In3Al5PAs7 (Cm), Si substituting for Al (site 2 of 5), 1 in 15 / DFT-HSE06 / calculated HOMO-LUMO gap 0.000 eV
SrAlVO5 (C2/c), neutral O vacancy (4-fold site), 32-atom cell / r2SCANh / calculated HOMO-LUMO gap 1.716 eV / total spin moment ms of the cell 2 μB / maximum site-projected spin moment 1.237 μB
ordered Hg0.25Zn0.75S0.25Te0.75 (P3m1), neutral Hg antisite on the Zn site (Hg_Zn) (next to 3 S and 1 Te), cell size N_atoms = 32 / DFT-PBEsol / calculated HOMO-LUMO gap 0.000 eV
Ga8P6AsSb (Amm2), N substituting for P (site 3 of 3), 16.7% N / DFT (LDA) / calculated HOMO-LUMO gap 0.000 eV
Mg2Si (Fm-3m), Ir substituting for Mg, 1 in 32 / DFT-HSE06 (remark: doubtful: a hybrid seldom loses a moment, so this one has probably kept a false state from its start) / calculated HOMO-LUMO gap 0.000 eV / total spin moment ms of the cell 0.000 μB / maximum site-projected spin moment 0.000 μB
Al3Ga4P7 (I-4m2), O on the P site (O_P) (site 3 of 4), with 7.14% oxygen / DFT-HSE06 / calculated HOMO-LUMO gap 0.000 eV
ordered CuGa0.5Al0.5Te2 (I-42m), Hg on the Cu site (Hg_Cu), substitution level 1/8 / DFT-PBEsol / calculated HOMO-LUMO gap 0.000 eV
antiperovskite SnCa3O, Se on the O site (Se_O), substitution level 1/7 / SCAN+rVV10 / calculated HOMO-LUMO gap 0.047 eV
YInAl6N8 (Pm), neutral Al vacancy (site 2 of 6), 32-atom cell / B3LYP / calculated HOMO-LUMO gap 1.517 eV / total spin moment ms of the cell 3 μB / maximum site-projected spin moment 0.638 μB
tetragonal WO3 (P4/ncc), Zn substituting for W, 1 in 8 / DFT-r2SCAN / calculated HOMO-LUMO gap 0.000 eV
Al2SrP2 (P63/mmc) / AM05 / calculated HOMO-LUMO gap 0.021 eV
SnGe11 (P-4m2), neutral Ge vacancy (site 4 of 6), 24-atom cell / BEEF-vdW / calculated HOMO-LUMO gap 0.000 eV
CdIn2O4 (I41/amd), Ru substituting for In, 1 in 8 / TASK / calculated HOMO-LUMO gap 0.000 eV
Zn2GeO4 (I41/amd), Sn on the Ge site (Sn_Ge), substitution level 1/4 / DFT-HSE06 / calculated HOMO-LUMO gap 3.029 eV
Ge2VF8 (C2/m), neutral Ge self-interstitial (Ge_i), cell size N_atoms = 33 / LDA+U / calculated HOMO-LUMO gap 0.000 eV
NaCdAs (F-43m), Hg substituting for Cd, 6.25% Hg / DFT-r2SCAN / calculated HOMO-LUMO gap 0.000 eV
AlGaInN3 (Cc), Hg on the In site (Hg_In), substitution level 1/6 / HSEsol (remark: doubtful) / calculated HOMO-LUMO gap 0.749 eV
chalcopyrite SnCdAs2 (I-42d), Mo on the Cd site (Mo_Cd), substitution level 1/8 / DFT-HSE06 / calculated HOMO-LUMO gap 0.034 eV
HgAg2Br2I2 (P2), neutral Hg self-interstitial (Hg_i), cell size N_atoms = 28 / DSH / calculated HOMO-LUMO gap 2.190 eV
Pb2OClI (C2/m), N on the O site (N_O), substitution level 1/6 / DFT-HSE06 / calculated HOMO-LUMO gap 1.385 eV / total spin moment ms of the cell 1 μB / maximum site-projected spin moment 0.753 μB
chalcopyrite AlCuSe2 (I-42d), Te on the Al site (Te_Al), with 10% tellurium / DFT-HSE06 / calculated HOMO-LUMO gap 0.909 eV / total spin moment ms of the cell 1 μB / maximum site-projected spin moment 0.276 μB
CuSr2F6 (Cmce), neutral Cu vacancy defect (v_Cu), cell size N_atoms = 36 / DD-r2SCANH / calculated HOMO-LUMO gap 3.131 eV / total spin moment ms of the cell 5 μB / maximum site-projected spin moment 1.478 μB
Ga4NP2As (Cm) / vdW-DF3-opt2 / calculated HOMO-LUMO gap 0.000 eV
AlIn6As4Sb3 (R3m), neutral Sb vacancy defect (v_Sb) (next to 1 Al and 3 In), cell size N_atoms = 42 / vdW-DF3-opt1 / calculated HOMO-LUMO gap 0.000 eV